First-principles data

When F replacing O adjacent to Sr replacing Hf in o-hafnium oxide [Pca2<sub>1</sub>] (charge 0, spin 1/2, on the O site with 3 Hf at a mean 2.10 Å, about C1 symmetry, nucleus: Sr with 7 O at 2.31 to 3.04 Å and 1 F at 2.44 Å, part of the defect, 2.33 Å from the atom with the most spin) is calculated with DD-PBE0 on HSE06 geometries (remark: this charge is never the stable one; the electron may be partly the host's own; the isotropic part lacks core polarization), the a<sub>iso</sub>(⁸⁷Sr) is -18.7 MHz and the ⁸⁷Sr anisotropic hyperfine coupling b (A∥ = a + 2b) is -7.06 MHz. We ran DD-PBE0 on HSE06 geometries on Sr replacing Hf adjacent to Sr replacing Hf in HZO [Pc] (polar orthorhombic phase, Hf and Zr in alternate (001) planes, charge -1, spin 1/2, about C1 symmetry, nucleus: Sr with 8 O at 2.34 to 3.08 Å, part of the defect, 3.51 Å from the atom with the most spin) (remark: this charge is never the stable one; the isotropic part lacks core polarization) and found that its a<sub>iso</sub>(⁸⁷Sr) is -0.12 MHz and its ⁸⁷Sr anisotropic hyperfine coupling b (A∥ = a + 2b) is -0.08 MHz.